{"compound": "CdMg₃S₃Se", "space_group": "R3m", "method": "r²SCAN", "static dielectric constant": 7}
{"compound": "Lu₂Hf₂O₅Se₂", "space_group": "I4/mmm", "system": "with the lattice vectors of La₂Hf₂O₅Se₂", "method": "r²SCAN+D3(BJ)", "static dielectric constant": 33}
{"compound": "KAsF6", "space_group": "R-3", "system": "+3% uniaxial strain along [0001], other dimensions held", "method": "r²SCAN", "static dielectric constant": 6}
{"compound": "NaLiHgSiSe4", "space_group": "I-4", "method": "GGA-PBEsol", "remark": "doubtful", "static dielectric constant": 12}
{"compound": "strontium carbonate", "space_group": "R3m", "system": "uniaxially strained by +2% along [11̄00], zero transverse strain", "method": "r²SCAN+D3(BJ)-ATM", "static dielectric constant": 8, "expt.": "unstrained SrCO3 (strontianite, Pnma): static permittivity = 8.85 (at 167 kHz)"}
{"compound": "K₄CaSnSe₂Te₂", "space_group": "Pm", "system": "with the lattice vectors of K₄SnPbSe₂Te₂", "method": "r²SCAN", "static dielectric constant": 9}
{"compound": "CaSnF₆", "space_group": "P312", "system": "at 8 gigapascals", "method": "r²SCAN", "static dielectric constant": 7}
{"compound": "CsK₄F₅", "space_group": "C2/m", "method": "GGA-PBEsol", "static dielectric constant": 8}
{"compound": "NaLiZnGeSe4", "space_group": "Pc", "method": "GGA-PBEsol", "static dielectric constant": 9}
{"compound": "GeN₃Cl", "space_group": "P2₁/m", "method": "GGA-PBEsol", "static dielectric constant": 30}
{"compound": "Ca₂AuN", "space_group": "R3̄m", "method": "GGA-PBEsol", "remark": "doubtful", "static dielectric constant": 21}
{"compound": "Sr₂HfZrO₆", "space_group": "I4/m", "method": "r²SCAN+D3(BJ)-ATM", "static dielectric constant": 37}